{"compound": "bare La2O3(0001) in its hexagonal phase", "system": "band of the antisymmetric deformation of CH3 bonded to N (mixed with the umbrella of CH3 bonded to N; 4 modes per cell) at the reacting site after the step SiMe3(NMe2) → SiMe3* + NMe2*, cell covering 1.2 square nanometres", "method": "rev-vdW-DF2", "remark": "such values missed their lab check in r2SCAN+rVV10; the product may have lower forms", "harmonic wavenumber (intensity-weighted mean) [cm-1]": 1439}
{"compound": "α-cristobalite SiO2(101) with 4.9 single silanols per nm²", "system": "band of the antisymmetric Si-O stretch of O bonded to Ru and two Si (one mode per cell) at the reacting site after the step O-Ru(C5H5)* + H2O → O-Ru(OH)* + CpH (earlier: RuCp2 binds at O-H and loses Cp as CpH), 1.6 nm² cell", "method": "rev-vdW-DF2", "remark": "such values missed their lab check in r2SCAN+rVV10; the product may have lower forms", "harmonic wavenumber [cm-1]": 982}
{"compound": "bare Mo(110) surface", "system": "band of the antisymmetric stretch of H bonded to B and Mo (mixed with the symmetric stretch of H bonded to B and Mo; one mode per cell) at the reacting site after the step BH3 → BH2* + H*, cell covering 1.1 square nanometres", "method": "rev-vdW-DF2", "remark": "such values missed their lab check in r2SCAN+rVV10; the product may have lower forms", "harmonic wavenumber [cm-1]": 1045}
{"compound": "otherwise hydrogen-covered silicon (110) face", "system": "band of the antisymmetric deformation of GeH3 bonded to Ge (4 modes per cell) at the reacting site after the step Ge2H6(g) → GeH3* + GeH3* (at two bonded surface atoms (bare Ge and bare Ge)), cell covering 1.3 square nanometres", "method": "r2SCAN+rVV10", "remark": "the product may have lower forms", "harmonic wavenumber (intensity-weighted mean) [cm-1]": 873, "harmonic wavenumber with D in place of H [cm-1]": 621}
{"compound": "β-Si3N4(0001) with surface densities of 6.0 nm⁻² for NH2 and 6.0 nm⁻² for NH", "system": "band of the Si-N stretch of NH bonded to Mo and Si (mixed with the Si-N stretch of NH2 bonded to Si; Mo-N stretch of NH bonded to Mo and Si; one mode per cell) at the reacting site after the step N-H* + Mo(NtBu)2(NMe2)2 → N-Mo(NtBu)2(NMe2)* + HNMe2, cell covering 1.5 square nanometres", "method": "r2SCAN+rVV10", "remark": "such values missed their lab check in r2SCAN+rVV10; the product may have lower forms", "harmonic wavenumber [cm-1]": 883}
{"compound": "2H-tungsten diselenide", "space_group": "P63/mmc", "system": "O incorporated on the Se sublattice next to a W vacancy (O_{Se}–V_{W}), 2H polytype, at the measured lattice, charge -1, Cs symmetry, local vibrational mode: the 3rd highest of 4", "method": "hybrid DFT (HSE06)", "remark": "the ground state's spin is unsure; may lie within the host's longitudinal optical band", "harmonic wavenumber [cm-1]": 319}
{"compound": "bare Ru(0001) surface", "system": "band of the Si-H stretch of SiH bonded to three Ru (one mode per cell) at the reacting site after the step SiH3(NiPr2) → SiH3* + NiPr2*, cell covering 1.0 square nanometres", "method": "rev-vdW-DF2", "remark": "such values missed their lab check in r2SCAN+rVV10; the product may have lower forms", "harmonic wavenumber [cm-1]": 2105}
{"compound": "HfZrO4 (HZO)", "space_group": "Pc", "system": "Mg incorporated on the Hf sublattice next to N incorporated on the O sublattice (Mg_{Hf}–N_{O}), polar orthorhombic phase, Hf and Zr in alternate (001) planes, charge +3, at a 3-fold site of O, C1 symmetry, local vibrational mode: the 2nd highest of 3, an asymmetric O-N-O stretch", "method": "PBEsol at r2SCAN's lattice", "remark": "its lab check passed, but had no case like this", "harmonic wavenumber [cm-1]": 1241}